crystal  symmetry  functional  largest site-resolved magnetic moment [Bohr magnetons]  μ$_{0M}$ [T]  energy gain of the FM state over the most stable alternative spin configuration [meV per magnetic atom]
NaGdSe2  R-3m  r2SCAN  6.99  0.00  -2